Relaxed structures from a DFT study of interstitial H near the interface of Si3N4 on Si(111)

They can include metastable forms and reference structures, such as a clean host or a free molecule. Learned potentials proposed many of the starting structures, and made any amorphous part.

A periodic cell (H26N83Si172, net moment 1 μB), relaxed in r2SCAN:
281
Lattice="11.5491 0 0 0 13.3358 0 -0.9832 0.6514 26.3475" pbc="T T T"
H 2.099 7.776 0.172
Si 1.585 3.343 0.514
Si 7.399 6.513 0.455
Si 11.137 6.662 0.487
Si 3.431 7.041 0.478
Si 11.21 0.307 0.73
Si 5.23 3.629 0.704
Si 1.818 10.198 0.666
Si 5.739 10.238 0.722
Si 3.491 0.188 0.772
Si 9.347 10.229 0.93
Si 9.322 3.396 1.002
Si 7.489 0.208 1.153
Si 1.598 5.597 1.25
Si 11.351 8.993 1.27
Si 7.498 8.856 1.392
Si 5.385 5.803 1.514
Si 3.75 9.182 1.495
Si 1.568 12.408 1.492
Si 3.474 2.373 1.586
Si 7.235 2.504 1.611
Si 9.294 5.668 1.6
Si 5.472 12.426 1.554
Si 11.289 2.397 1.733
Si 9.427 12.418 1.805
Si 1.651 5.67 3.705
Si 11.329 9.015 3.724
Si 7.453 8.985 3.796
Si 3.647 9.063 3.839
Si 3.55 2.389 3.928
Si 7.375 2.43 3.948
Si 9.341 5.716 3.937
Si 5.493 5.76 3.878
Si 1.627 12.399 3.864
Si 5.485 12.414 3.894
Si 11.294 2.381 4.039
Si 9.423 12.393 4.085
Si 1.695 7.902 4.539
Si 3.561 4.619 4.648
Si 9.4 7.952 4.627
Si 3.568 11.283 4.624
Si 7.42 11.25 4.607
Si 5.479 1.29 4.72
Si 7.401 4.637 4.715
Si 11.295 4.625 4.679
Si 5.53 7.959 4.689
Si 11.331 11.212 4.689
Si 1.662 1.256 4.755
Si 9.318 1.307 4.756
Si 1.695 7.909 6.933
Si 3.586 4.601 7.032
Si 11.28 4.607 7.038
Si 9.379 7.942 6.99
Si 5.518 7.956 7.039
Si -0.234 11.272 7.028
Si 3.59 11.281 6.965
Si 7.411 11.278 6.981
Si 1.673 1.272 7.099
Si 5.51 1.29 7.068
Si 9.331 1.285 7.104
Si 7.434 4.622 7.06
Si 1.688 10.143 7.722
Si 9.351 10.176 7.717
Si -0.236 6.829 7.766
Si 3.603 6.81 7.808
Si 7.437 6.844 7.803
Si 5.496 10.187 7.806
Si -0.269 13.513 7.848
Si 3.607 13.474 7.81
Si 1.648 3.512 7.857
Si 5.527 3.513 7.872
Si 9.345 3.499 7.877
Si 7.401 13.488 7.876
Si 1.69 10.177 10.044
Si 9.351 10.178 10.039
Si -0.231 6.817 10.112
Si 7.418 6.829 10.149
Si 3.63 13.463 10.141
Si 1.643 3.518 10.232
Si 3.627 6.784 10.176
Si 5.496 10.188 10.168
Si -0.259 13.549 10.218
Si 5.568 3.509 10.256
Si 9.34 3.477 10.252
Si 7.398 13.483 10.269
Si -0.252 9.076 10.719
Si 3.608 2.358 10.837
Si 3.558 9.023 10.841
Si 7.446 9.065 10.843
Si 9.357 5.738 10.879
Si 1.69 12.393 10.878
Si 9.369 12.364 10.89
Si 1.683 5.754 11.015
Si -0.282 2.441 11.123
Si 5.549 5.723 11.115
Si 5.472 12.36 11.122
Si 7.442 2.347 11.176
Si -0.274 9.082 13.006
Si 3.605 2.35 13.13
Si 9.357 5.808 13.197
Si 3.478 9.047 13.153
Si 7.401 9.083 13.161
Si 9.381 12.345 13.211
Si 1.671 12.452 13.213
Si 1.777 5.807 13.404
Si -0.297 2.573 13.556
Si 5.595 5.735 13.559
Si 5.404 12.318 13.562
Si 7.469 2.308 13.652
Si 9.367 8.05 13.879
Si -0.198 11.254 13.89
Si 1.663 1.365 14.029
Si 5.437 8.091 14.002
Si 7.452 11.246 14.031
Si 3.643 4.479 14.086
Si 1.531 8.064 14.079
Si -0.25 5.038 14.207
Si 3.389 11.125 14.174
Si 9.537 1.068 14.297
Si 5.315 1.212 14.34
Si 7.636 4.661 14.346
H 7.639 11.038 15.5
N 9.681 8.227 15.597
N 5.393 8.704 15.622
N 0.152 11.225 15.63
N 1.948 1.45 15.739
N 3.528 3.873 15.688
H 7.092 2.154 15.793
N -0.541 5.876 15.823
N 1.04 8.434 15.802
N 3.003 10.46 15.815
N 9.855 13.589 15.857
N 8.091 4.82 16.043
H 9.366 9.118 15.973
N 4.774 1.23 16.072
H 6.149 8.364 16.215
Si 3.336 2.238 16.314
Si -0.421 7.62 16.317
Si 1.333 10.111 16.325
H 1.532 0.771 16.382
Si 9.721 5.013 16.639
Si 4.308 9.579 16.624
H -0.305 3.172 16.657
Si -0.577 12.402 16.661
N 7.152 2.257 16.806
N 10.271 3.387 16.84
Si 8.771 13.363 17.195
Si 7.1 3.948 17.264
Si 4.022 4.395 17.272
N 7.05 13.016 17.261
Si 5.945 1.154 17.374
N 5.626 4.626 17.506
H 3.231 7.635 17.502
H 8.191 7.852 17.541
H 3.522 12.439 17.572
H 1.985 5.42 17.66
N 5.228 10.578 17.669
N 9.678 11.911 17.666
N 0.656 13.062 17.732
N 3.665 8.511 17.787
N 3.253 2.873 17.892
N 2.926 5.529 18.024
N 10.845 8.161 18.049
N 1 10.406 18.025
Si 6.621 11.509 18.032
H 0.315 0.563 18.201
N 9.591 5.806 18.166
Si 9.641 2.72 18.277
N 9.388 1.046 18.43
Si 9.284 7.431 18.407
N 7.859 10.366 18.531
N 3.228 12.166 18.505
N 8.169 3.615 18.642
Si 1.563 11.943 18.711
H 10.132 5.384 18.913
N 5.135 1.436 19.016
Si 0.092 9.344 19.041
H 0.163 3.513 19.144
Si 9.253 11.219 19.14
Si 4.462 11.161 19.169
Si 4.446 8.379 19.293
N -0.597 2.905 19.42
N 6.139 8.121 19.368
H 7.34 1.072 19.543
Si 3.76 2.552 19.452
N 5.894 12.073 19.477
Si 3.074 5.574 19.734
Si 7.355 9.261 19.681
Si 8.7 0.672 19.943
H 1.648 1.689 19.916
N 8.486 7.779 20
N 10.353 10.162 20.01
N 3.715 7.117 20.131
Si 7.79 4.187 20.174
Si 5.591 13.587 20.171
N 4.059 4.158 20.269
N 6.602 5.421 20.285
N 4.138 9.817 20.254
N 8.607 12.334 20.317
N 1.189 9.003 20.353
N 1.516 11.972 20.444
N 2.439 1.97 20.491
N 1.52 6.109 20.516
Si 6.834 7.019 20.47
Si 2.21 7.687 20.812
H 9.091 7.881 20.822
N 9.283 4.528 20.939
Si 10.379 3.165 20.993
N 9.177 1.823 21.154
N 6.773 3.246 21.234
Si 5.502 4.417 21.219
N 7.219 9.943 21.219
N 4.382 12.961 21.271
Si 1.372 10.492 21.371
N 6.577 0.663 21.567
Si 2.78 12.511 21.621
Si 7.758 11.555 21.721
N 0.336 3.91 21.784
Si 10.226 10.108 21.79
Si 0.668 5.572 21.893
Si 7.615 1.97 21.971
Si 3.787 9.651 22.026
N 6.534 7.362 22.142
Si 2.069 1.955 22.204
N 2.755 10.933 22.335
N 2.758 8.254 22.35
Si 9.429 5.043 22.529
N -0.831 6.204 22.527
Si 6.618 8.983 22.549
N 0.163 10.45 22.52
N 9.136 11.174 22.611
Si 5.502 13.147 22.576
N 9.623 8.7 22.761
N 2.425 13.673 22.772
N 5.179 4.999 22.866
H 2.634 5.497 23.041
N 6.55 11.905 23.014
N 5.097 9.568 23.058
N 0.596 1.918 23.191
N 3.33 2.696 23.238
N 8.055 5.517 23.325
N 1.713 5.882 23.256
N 9.952 3.627 23.418
Si 6.456 6.12 23.385
Si 0.099 3.524 23.492
N 7.811 1.918 23.669
Si 2.004 7.547 23.742
Si 10.503 7.479 23.651
Si 8.924 9.925 23.801
Si 3.3 1.079 24.026
Si 4.377 3.862 23.996
N 4.969 13.925 24.013
N 0.456 8.212 24.095
N 7.303 9.539 24.087
Si 5.959 10.663 24.073
Si 0.223 9.951 24.178
Si 6.355 1.555 24.562
Si 9.12 2.679 24.592
Si 0.584 1.702 24.899
N 5.604 3.018 24.87
N 10.201 10.162 24.91
Si 8.354 5.715 25.008
H 3.979 7.608 24.995
H 2.055 11.208 24.97
N 9.693 6.878 25.134
N 2.979 7.652 25.143
N 0.629 3.482 25.171
H 6.292 3.696 25.196
N 6.721 6.458 25.154
H 4.966 12.273 25.217
H 3.155 5.441 25.323
N 1.161 10.841 25.273
H 10.165 11.087 25.321
N 2.166 0.995 25.383
N 10.344 1.468 25.353
N 3.818 4.678 25.384
N 5.08 11.271 25.381
N 8.532 4.045 25.602
H 7.668 13.358 25.603
H 8.166 11.275 25.843
N 7.071 0.796 25.867

A periodic cell (H26N83Si172, charge +1), relaxed in r2SCAN:
281
Lattice="11.5491 0 0 0 13.3358 0 -0.9832 0.6514 26.3475" pbc="T T T"
Si 1.553 3.373 0.523
Si 7.425 6.524 0.455
Si 11.12 6.699 0.481
Si 11.214 0.304 0.734
Si 5.235 3.594 0.7
Si 3.589 6.886 0.684
Si 1.783 10.191 0.657
Si 5.694 10.218 0.713
Si 3.488 0.194 0.782
Si 9.316 10.24 0.922
Si 9.307 3.391 1.004
Si 7.485 0.186 1.147
Si 1.594 5.668 1.214
Si 11.313 9.008 1.277
Si 7.471 8.86 1.393
Si 3.685 9.11 1.442
Si 5.462 5.741 1.549
Si 1.57 12.402 1.502
Si 3.448 2.39 1.592
Si 7.224 2.474 1.607
Si 9.305 5.668 1.606
Si 5.459 12.412 1.554
Si 11.274 2.397 1.739
Si 9.424 12.417 1.807
Si 1.659 5.691 3.695
Si 11.319 9.02 3.728
Si 3.634 9.045 3.813
Si 7.445 8.986 3.798
Si 3.548 2.393 3.934
Si 7.37 2.423 3.947
Si 5.51 5.742 3.913
Si 9.343 5.719 3.943
Si 1.625 12.396 3.872
Si 5.481 12.413 3.894
Si 11.292 2.381 4.044
Si 9.419 12.393 4.086
Si 1.685 7.91 4.544
Si 9.393 7.955 4.63
Si 3.567 11.269 4.609
Si 7.416 11.251 4.608
Si 5.475 1.288 4.722
Si 3.558 4.622 4.651
Si 7.415 4.623 4.73
Si 11.302 4.629 4.669
Si 5.522 7.955 4.681
Si 11.325 11.214 4.695
Si 1.66 1.256 4.756
Si 9.315 1.305 4.756
Si 1.69 7.914 6.939
Si -0.263 4.612 7.033
Si 3.582 4.605 7.036
Si 9.374 7.946 6.993
Si 5.511 7.958 7.035
Si -0.239 11.273 7.033
Si 3.587 11.274 6.956
Si 7.407 11.28 6.983
Si 1.672 1.273 7.1
Si 5.505 1.29 7.07
Si 9.327 1.286 7.105
Si 7.437 4.619 7.071
Si 1.685 10.147 7.724
Si 9.347 10.178 7.72
Si -0.241 6.831 7.766
Si 3.598 6.814 7.809
Si 7.431 6.846 7.799
Si 5.492 10.187 7.805
Si -0.272 13.516 7.848
Si 3.603 13.469 7.805
Si 1.647 3.513 7.858
Si 5.524 3.514 7.872
Si 9.351 3.5 7.877
Si 7.397 13.49 7.876
Si 1.687 10.181 10.047
Si 9.347 10.181 10.042
Si -0.235 6.82 10.113
Si 7.413 6.833 10.148
Si 3.627 13.463 10.138
Si 1.642 3.521 10.233
Si 3.624 6.788 10.177
Si 5.492 10.191 10.169
Si -0.262 13.553 10.219
Si 5.564 3.512 10.257
Si 9.341 3.48 10.252
Si 7.395 13.486 10.27
Si -0.256 9.079 10.719
Si 3.606 2.36 10.835
Si 3.555 9.027 10.841
Si 7.441 9.068 10.844
Si 9.352 5.742 10.876
Si 1.687 12.397 10.88
Si 9.367 12.368 10.889
Si 1.68 5.757 11.014
Si -0.283 2.444 11.123
Si 5.545 5.727 11.113
Si 5.469 12.363 11.121
Si 7.441 2.351 11.174
Si -0.277 9.085 13.006
Si 3.603 2.354 13.13
Si 9.354 5.812 13.195
Si 3.477 9.053 13.153
Si 7.397 9.087 13.163
Si 9.378 12.347 13.211
Si 1.669 12.458 13.215
Si 1.777 5.811 13.402
Si -0.299 2.577 13.555
Si 5.592 5.74 13.557
Si 5.401 12.322 13.561
Si 7.467 2.313 13.651
Si 9.364 8.054 13.879
Si -0.2 11.258 13.889
Si 1.661 1.371 14.029
Si 5.433 8.095 14.003
Si 7.449 11.25 14.031
Si 3.641 4.484 14.087
Si 1.53 8.068 14.077
Si -0.252 5.041 14.201
Si 3.388 11.131 14.174
Si 9.535 1.072 14.292
Si 5.313 1.217 14.339
Si 7.631 4.666 14.342
H 7.631 11.04 15.502
N 9.68 8.232 15.599
N 5.387 8.702 15.627
N 0.15 11.228 15.63
N 1.946 1.461 15.74
N 3.53 3.883 15.693
H 7.093 2.164 15.794
N -0.542 5.881 15.818
N 1.042 8.438 15.803
N 3.003 10.465 15.818
N 9.854 13.593 15.855
N 8.083 4.829 16.042
H 9.371 9.127 15.97
N 4.772 1.235 16.074
H 6.143 8.36 16.218
Si 3.335 2.247 16.315
Si -0.42 7.623 16.312
Si 1.333 10.115 16.323
H 1.532 0.779 16.381
H -0.312 3.177 16.641
Si 9.715 5.022 16.629
Si 4.305 9.582 16.625
Si -0.578 12.408 16.656
N 7.149 2.267 16.808
N 10.265 3.396 16.831
Si 8.771 13.368 17.191
Si 7.097 3.958 17.265
Si 4.023 4.403 17.276
N 7.049 13.024 17.266
Si 5.944 1.162 17.371
N 5.624 4.635 17.524
H 3.224 7.645 17.508
H 8.183 7.865 17.539
H 3.522 12.45 17.578
H 1.986 5.436 17.671
N 5.227 10.58 17.674
N 9.678 11.917 17.665
N 0.654 13.067 17.731
N 3.659 8.518 17.794
N 3.252 2.88 17.896
N 2.927 5.536 18.037
N 1.003 10.411 18.028
Si 6.62 11.516 18.032
N 10.846 8.164 18.051
H 0.319 0.573 18.194
N 9.585 5.814 18.159
Si 9.639 2.727 18.266
N 9.389 1.053 18.426
Si 9.281 7.44 18.397
N 7.858 10.373 18.533
N 3.227 12.175 18.51
N 8.17 3.622 18.644
Si 1.56 11.952 18.708
H 10.163 5.408 18.888
N 5.138 1.444 19.021
Si 0.092 9.349 19.037
H 0.166 3.522 19.121
Si 9.254 11.226 19.137
Si 4.461 11.168 19.167
Si 4.444 8.384 19.295
N -0.593 2.916 19.406
N 6.136 8.127 19.369
H 7.342 1.082 19.549
Si 3.763 2.556 19.452
N 5.893 12.076 19.483
Si 3.081 5.579 19.743
Si 7.351 9.268 19.68
Si 8.705 0.678 19.938
H 1.637 1.733 19.921
N 8.484 7.788 19.997
N 10.354 10.167 20.011
N 3.713 7.129 20.149
Si 7.796 4.193 20.174
Si 5.595 13.594 20.172
N 4.061 4.164 20.28
N 6.608 5.427 20.29
N 4.136 9.823 20.262
N 8.607 12.34 20.316
N 1.189 9.012 20.36
N 1.515 11.984 20.445
N 2.44 1.973 20.498
N 1.524 6.115 20.537
Si 6.838 7.026 20.465
Si 2.206 7.697 20.814
H 9.093 7.887 20.816
N 9.29 4.536 20.943
Si 10.382 3.172 20.974
N 9.187 1.831 21.151
N 6.78 3.254 21.242
Si 5.508 4.423 21.218
N 7.204 9.949 21.22
N 4.384 12.979 21.278
Si 1.368 10.507 21.367
N 6.587 0.665 21.572
Si 2.782 12.524 21.619
Si 7.75 11.565 21.713
N 0.333 3.911 21.789
Si 10.221 10.113 21.784
Si 0.664 5.57 21.898
Si 7.625 1.974 21.97
Si 3.786 9.67 22.022
N 6.535 7.37 22.14
Si 2.072 1.955 22.208
N 2.75 10.944 22.338
N 2.747 8.266 22.374
Si 9.433 5.043 22.534
N -0.822 6.208 22.549
Si 6.608 8.988 22.548
N 0.16 10.447 22.52
N 9.128 11.175 22.604
Si 5.504 13.161 22.58
N 9.629 8.705 22.768
N 2.43 13.676 22.782
N 5.178 5.015 22.867
H 2.649 5.522 23.032
N 6.54 11.906 23.014
N 5.079 9.557 23.079
N 0.601 1.919 23.199
N 3.33 2.703 23.249
N 8.059 5.524 23.325
N 1.721 5.875 23.275
N 9.953 3.638 23.436
Si 6.463 6.13 23.378
Si 0.091 3.518 23.491
N 7.825 1.918 23.668
Si 1.952 7.537 23.706
Si 10.489 7.484 23.666
Si 8.914 9.932 23.795
N 4.977 0.609 24.021
Si 3.305 1.083 24.034
Si 4.391 3.864 23.98
N 7.296 9.542 24.085
Si 5.957 10.671 24.074
N 0.454 8.218 24.152
Si 0.205 9.969 24.174
Si 6.365 1.575 24.563
Si 9.123 2.681 24.598
N 5.641 3.061 24.85
Si 0.593 1.71 24.907
N 10.188 10.171 24.907
Si 8.348 5.713 25.01
H 3.807 8.209 25.001
H 1.997 11.303 24.952
H 6.353 3.73 25.143
H 3.55 6.567 25.097
N 9.678 6.889 25.14
N 0.655 3.501 25.171
N 6.712 6.451 25.153
N 3.076 7.506 25.151
H 4.948 12.271 25.221
H 2.695 4.648 25.325
N 1.159 10.832 25.269
H 10.144 11.089 25.332
N 2.17 0.999 25.39
N 10.358 1.483 25.361
N 3.715 4.679 25.36
N 5.062 11.267 25.378
N 8.524 4.047 25.605
H 7.666 13.366 25.589
H 8.15 11.283 25.831
N 7.079 0.808 25.866

A periodic cell (H26N83Si172, net moment 1 μB), relaxed in r2SCAN:
281
Lattice="11.5491 0 0 0 13.3358 0 -0.9832 0.6514 26.3475" pbc="T T T"
Si 1.6 3.383 0.504
Si 7.418 6.504 0.455
Si 11.134 6.671 0.488
Si 3.611 6.912 0.578
Si 11.21 0.315 0.736
Si 5.268 3.589 0.711
Si 5.69 10.21 0.722
Si 3.497 0.187 0.779
Si 1.759 10.162 0.802
Si 9.303 10.24 0.941
Si 9.332 3.377 1.005
Si 7.488 0.182 1.151
Si 1.638 5.681 1.19
Si 11.279 8.973 1.303
Si 7.467 8.839 1.392
Si 5.442 5.751 1.529
Si 3.703 9.077 1.483
Si 1.572 12.417 1.504
Si 3.475 2.382 1.581
Si 7.25 2.471 1.611
Si 9.308 5.657 1.597
Si 5.467 12.404 1.554
Si 11.317 2.409 1.726
Si 9.431 12.421 1.81
Si 1.667 5.679 3.672
Si 11.314 9.007 3.746
Si 3.624 9.05 3.842
Si 7.441 8.978 3.795
Si 3.553 2.382 3.922
Si 7.378 2.416 3.947
Si 5.507 5.744 3.891
Si 9.348 5.705 3.934
Si 1.624 12.386 3.88
Si 5.483 12.406 3.895
Si 11.299 2.377 4.034
Si 9.418 12.389 4.09
Si 1.685 7.888 4.539
Si 3.568 4.614 4.631
Si 9.387 7.938 4.622
Si 7.419 11.239 4.599
Si 3.572 11.268 4.614
Si 1.668 1.253 4.743
Si 5.483 1.28 4.711
Si 9.325 1.302 4.748
Si 7.414 4.619 4.71
Si 11.315 4.622 4.652
Si 5.523 7.946 4.676
Si 11.324 11.204 4.688
Si 1.695 7.899 6.933
Si -0.252 4.601 7.017
Si 3.593 4.592 7.017
Si 5.517 7.948 7.029
Si 9.379 7.933 6.986
Si -0.231 11.263 7.027
Si 3.594 11.269 6.957
Si 7.416 11.27 6.974
Si 1.68 1.262 7.089
Si 5.515 1.281 7.059
Si 9.338 1.277 7.095
Si 7.444 4.611 7.053
Si 1.694 10.133 7.711
Si 9.355 10.165 7.708
Si 1.659 3.502 7.841
Si -0.233 6.818 7.754
Si 3.607 6.798 7.795
Si 7.439 6.833 7.788
Si 5.502 10.177 7.794
Si -0.261 13.505 7.836
Si 3.614 13.463 7.795
Si 5.535 3.505 7.855
Si 9.362 3.492 7.859
Si 7.409 13.48 7.862
Si 1.697 10.168 10.035
Si 9.358 10.168 10.031
Si -0.225 6.806 10.101
Si 7.424 6.82 10.137
Si 3.638 13.453 10.129
Si 1.655 3.508 10.218
Si 5.578 3.501 10.242
Si 9.353 3.468 10.236
Si 3.635 6.774 10.164
Si 5.504 10.179 10.158
Si -0.249 13.54 10.207
Si 7.406 13.474 10.256
Si -0.244 9.065 10.707
Si 3.62 2.35 10.824
Si 3.567 9.013 10.828
Si 7.453 9.055 10.832
Si 9.364 5.727 10.866
Si 1.7 12.383 10.867
Si 9.379 12.355 10.876
Si 1.692 5.744 11.001
Si -0.27 2.432 11.108
Si 5.557 5.713 11.101
Si 5.481 12.351 11.11
Si 7.454 2.339 11.159
Si -0.266 9.071 12.995
Si 3.615 2.344 13.12
Si 3.487 9.038 13.142
Si 9.365 5.798 13.185
Si 7.409 9.075 13.151
Si 9.39 12.335 13.198
Si 1.681 12.443 13.204
Si 1.787 5.797 13.391
Si -0.287 2.563 13.541
Si 5.603 5.727 13.547
Si 7.479 2.301 13.637
Si 5.413 12.31 13.551
Si 9.374 8.04 13.869
Si -0.189 11.245 13.878
Si 1.673 1.358 14.018
Si 5.445 8.083 13.993
Si 7.461 11.238 14.021
Si 3.652 4.472 14.082
Si 1.541 8.054 14.067
Si -0.241 5.027 14.193
Si 3.398 11.116 14.164
Si 9.545 1.06 14.28
Si 5.323 1.206 14.331
Si 7.642 4.653 14.334
H 7.649 11.033 15.492
N 9.687 8.218 15.592
N 5.396 8.69 15.62
N 0.156 11.215 15.623
N 1.954 1.449 15.732
N 3.536 3.873 15.689
H 7.109 2.148 15.79
N -0.533 5.869 15.815
N 1.049 8.425 15.796
N 3.01 10.451 15.812
N 9.861 13.585 15.848
N 8.095 4.812 16.037
H 9.381 9.116 15.959
N 4.78 1.226 16.068
H 6.155 8.354 16.209
Si 3.341 2.236 16.308
Si -0.413 7.611 16.304
Si 1.34 10.101 16.315
H 1.542 0.765 16.37
H -0.3 3.163 16.641
Si 9.726 5.008 16.626
Si 4.313 9.568 16.617
Si -0.574 12.396 16.645
N 7.162 2.25 16.803
N 10.281 3.386 16.841
Si 8.777 13.364 17.185
Si 7.109 3.942 17.26
Si 4.029 4.389 17.274
N 7.055 13.013 17.264
Si 5.95 1.151 17.366
N 5.633 4.613 17.517
H 3.234 7.63 17.504
H 8.188 7.855 17.534
H 3.53 12.433 17.566
H 1.995 5.428 17.666
N 5.233 10.569 17.668
N 9.682 11.908 17.656
N 0.659 13.052 17.723
N 3.671 8.504 17.789
N 3.255 2.867 17.891
N 2.935 5.523 18.037
N 10.849 8.156 18.045
N 1.01 10.397 18.021
Si 6.625 11.504 18.028
H 0.325 0.558 18.187
N 9.591 5.803 18.154
Si 9.652 2.719 18.275
N 9.399 1.044 18.424
Si 9.286 7.428 18.39
N 7.862 10.359 18.527
N 3.234 12.162 18.499
N 8.179 3.61 18.642
Si 1.568 11.938 18.696
H 10.148 5.392 18.895
N 5.141 1.431 19.015
Si 0.097 9.338 19.032
H 0.166 3.52 19.145
Si 9.255 11.219 19.126
Si 4.466 11.152 19.16
Si 4.45 8.371 19.294
Si 3.764 2.545 19.449
N -0.587 2.904 19.424
N 6.143 8.115 19.373
H 7.346 1.075 19.541
N 5.898 12.062 19.48
Si 3.082 5.568 19.744
Si 7.36 9.255 19.678
Si 8.709 0.672 19.933
H 1.633 1.732 19.916
N 8.492 7.775 19.992
N 10.356 10.163 20.004
N 3.719 7.116 20.146
Si 7.797 4.18 20.173
Si 5.598 13.582 20.165
N 4.064 4.15 20.275
N 6.609 5.414 20.289
N 4.138 9.812 20.256
N 8.607 12.333 20.301
N 1.189 8.998 20.358
N 1.525 11.967 20.434
N 2.439 1.96 20.494
N 1.528 6.106 20.538
Si 6.843 7.012 20.47
Si 2.213 7.683 20.824
H 9.109 7.869 20.804
N 9.289 4.529 20.941
Si 10.383 3.166 20.995
N 9.185 1.819 21.151
N 6.78 3.236 21.233
Si 5.509 4.409 21.221
N 7.226 9.939 21.218
N 4.382 12.974 21.267
Si 1.385 10.489 21.352
N 6.593 0.642 21.566
Si 2.784 12.513 21.61
Si 7.741 11.568 21.703
N 0.341 3.919 21.793
Si 10.214 10.131 21.773
Si 0.671 5.578 21.911
Si 7.624 1.959 21.97
Si 3.792 9.646 22.023
N 6.551 7.359 22.144
Si 2.068 1.946 22.206
N 2.758 10.931 22.333
N 2.745 8.259 22.37
Si 9.432 5.043 22.532
N -0.832 6.22 22.534
Si 6.628 8.979 22.549
N 0.163 10.475 22.503
N 9.128 11.199 22.595
Si 5.498 13.146 22.574
N 9.65 8.739 22.795
N 2.416 13.656 22.776
N 5.183 4.993 22.864
N 6.532 11.893 23.01
H 2.625 5.5 23.089
N 5.098 9.545 23.061
N 0.594 1.911 23.189
N 3.328 2.684 23.244
N 8.06 5.512 23.329
N 1.705 5.894 23.29
N 9.954 3.623 23.416
Si 6.46 6.114 23.389
Si 0.1 3.518 23.491
N 7.821 1.901 23.667
Si 10.488 7.479 23.672
Si 2.007 7.55 23.772
Si 8.919 9.974 23.804
Si 3.299 1.069 24.027
Si 4.387 3.852 23.996
N 4.966 13.916 24.012
N 7.308 9.55 24.088
Si 0.17 9.918 24.116
Si 5.947 10.657 24.073
N 0.452 8.221 24.155
Si 6.362 1.538 24.562
Si 9.122 2.674 24.591
Si 0.58 1.711 24.903
N 5.619 3.006 24.855
N 10.219 10.248 24.894
H 1.312 11.826 24.892
Si 8.35 5.707 25.017
H 3.952 7.867 24.988
N 6.724 6.456 25.149
N 9.685 6.885 25.137
H 2.23 10.526 25.145
N 0.642 3.484 25.163
H 6.307 3.681 25.187
N 2.964 7.726 25.178
N 1.261 10.852 25.214
H 4.934 12.25 25.222
N 10.35 1.462 25.35
H 3.156 5.404 25.341
N 2.145 0.951 25.378
N 3.839 4.66 25.39
H 10.174 11.138 25.374
N 5.029 11.242 25.368
N 8.534 4.036 25.6
H 7.673 13.334 25.6
H 8.15 11.267 25.841
N 7.067 0.765 25.862
